Cd₂MgZnTe₄ (space group #111) by r²SCAN (remark: doubtful: it includes the strain energy of another functional's geometry) → energy of mixing from CdZnTe2 and CdMgTe2 in the P-4m2 structure 3.109 meV/atom
(112̄0)-oriented InGaPSb surface (space group #160), 4.3-Å-thick slab by PBE → electron affinity 3.67 eV
Pt2SSe2Te (space group Pm) by PBE+D3(BJ) → density of states within about 0.4 eV of the Fermi level 0.288 states/eV per atom
(101̄1)-oriented Ba₂P surface (space group #166), 11.7-Å-thick slab by MS2 → work function 1.93 eV
C54 TiSi2 (space group Fddd), neutral Si vacancy, 36-atom cell, Si-rich by SevenNet-0 (machine-learned potential) → defect formation energy 1.13 eV
(112̄0)-oriented InGaAsSb surface (space group #156), 8.5-Å-thick slab by LDA → electron affinity 4.09 eV
GeSi3 (space group Cmcm), neutral Si vacancy (next to 1 Ge and 3 Si), 32-atom cell, Si-rich by PBEsol (remark: doubtful) → defect formation energy 3.13 eV
InAlN2 (space group P3m1), (11-20) surface, 9.9 Å film by PBE+D4 → electron affinity 4.22 eV
In₂Ga₄P₃Sb₃ (space group #25), neutral vacant Ga site (next to 4 P), supercell of 24 atoms by PBE → density of states within about 0.4 eV of the Fermi level 0.247 states/eV per atom
In₂SiGeO₇ (space group #8) by PBEsol+D3(BJ) (remark: doubtful: it includes the strain energy of another functional's geometry) → energy of formation -2.01 eV per atom
Ti₂ZrS₃Se₃ (space group #156), As replacing Se (site 1 of 3), 8.33% As-doped by rev-vdW-DF2 → density of states within about 0.4 eV of the Fermi level 0.317 states/eV per atom
In3Ga2AsSb4 (space group R3m) by PBE → energy of formation -0.14 eV per atom
YSc₂In₃N₆ (space group #8), neutral Sc antisite on the In site (site 1 of 3), supercell of 24 atoms by PBE → mean outward shift of the defect site's first shell of neighbours -0.052 Å, largest shift of a host atom 0.082 Å
(100)-oriented GeSiO₄ surface (space group #4), 4.3-Å-thick slab by PBEsol → surface energy 0.46 J/m²
NiCoAl₄ (space group #97) by LDA → density of states within about 0.4 eV of the Fermi level 0.496 states/eV per atom
(110)-oriented LiAgF₂ surface (space group #122), 7.3-Å-thick slab by GLLB-SC → computed band gap 4.61 eV
TiN (space group I4/mmm), Se substituting for N, under -0.75% of biaxial strain in the (001) plane, 1 in 16 by PET-OMAD-S (machine-learned potential) → substitution energy 5.66 eV
Sc₂AlN₃ (space group #11), neutral O interstitial defect, 24-atom simulation cell, with respect to the elemental phases by MACE-MPA-0 (machine-learned potential) → defect formation energy -1.41 eV
(010)-oriented SnGeO₄ surface (space group #14), 7.0-Å-thick slab by PBE → surface energy 0.89 J/m²
antifluorite Rb2S (space group Fm-3m), (111) surface, 4.5 Å film by r²SCAN → electron affinity 0.86 eV
NaPb₂ReO₆ (space group #225) by PBEsol → highest zone-centre vibration of the computed cell 850.4 cm⁻¹
(112̄0)-oriented CuAl₃ surface (space group #166), 7.1-Å-thick slab by PBEsol → density of states within about 0.2 eV of the Fermi level 0.294 states/eV per atom
(001)-oriented EuS surface (space group #225), 5.7-Å-thick slab by PBEsol (remark: doubtful) → density of states within about 0.2 eV of the Fermi level 0.719 states/eV per atom, spin polarisation near the Fermi level 91.37 %
MgZn₃O₄ (space group #8) by RPBE (remark: doubtful: it includes the strain energy of another functional's geometry) → energy of formation -1.68 eV per atom
Ti₂InC MAX phase, neutral vacant C site, 32-atom simulation cell, with respect to the elemental phases by PET-MAD-S 1.6 (machine-learned potential) → defect formation energy 3.58 eV
(100)-oriented RuCoNiSi₆ surface (space group #44), 3.8-Å-thick slab by PET-OMat-S (machine-learned potential) → surface energy 1.39 J/m²
TiNbO4 (space group Cmmm) by PBEsol → computed band gap 0.00 eV
CeB₆ (space group #221) by WC (remark: doubtful) → density of states within about 0.2 eV of the Fermi level 1.037 states/eV per atom, spin polarisation near the Fermi level 93.39 %
Hf₄AlN₃ (space group #194), neutral Al antisite on the N site (site 1 of 2), 48-atom simulation cell, with respect to the elemental phases by MACE-MPA-0 (machine-learned potential) → defect formation energy 6.53 eV
dyscrasite (Ag₃Sb) (space group #25), neutral vacant Sb site, in the antimony-rich limit, using a cell of 32 atoms by PBE → defect formation energy 0.26 eV
SrZn₁₃ (space group #226), neutral Sr self-interstitial, in the zinc-rich limit, using a cell of 28 atoms by PET-OMAD-S (machine-learned potential) → defect formation energy 6.78 eV
(010)-oriented K₂NaAlAs₂ surface (space group #72), 15.1-Å-thick slab by LDA → ionization potential 2.22 eV